First-principles data

reaction of Ta(CH3)3Cl2 with N2H4 to form Ta(NH2NH)(CH3)3Cl and HCl in the gas phase
functional: ωB97X-D3(BJ)
Ta-N distance (new bond in the first product): 1.97 Å
Ta-N Mayer bond order (new bond in the first product): 1.47
Hirshfeld charge on the Ta in the first product: 0.64 e
H-Cl distance (new bond in the second product): 1.28 Å
H-Cl Mayer bond order (new bond in the second product): 0.99

the reactant complex of the gas-phase protolysis Ta((CH3)3CN)(N(CH3)2)3 + CH3CH(CH3)OH → Ta(CH3CH(CH3)O)((CH3)3CN)(N(CH3)2)2 + HN(CH3)2, singlet
functional: ωB97X-D3(BJ)
Ta-N distance (bond that the reaction breaks): 2.02 Å
Ta-N Mayer bond order (bond that the reaction breaks): 0.99
H-O distance (bond that the reaction breaks): 0.97 Å
H-O Mayer bond order (bond that the reaction breaks): 0.94
Ta-O distance (bond that the reaction forms): 3.93 Å
Ta-O Mayer bond order (bond that the reaction forms): 0.00